[r2SCAN with HSE06 band edges] scheelite-type KTcO4, N-for-O substitution: 300 K emission peak width (FWHM) for capture of a CBM electron by the 0 charge state = 0.57 eV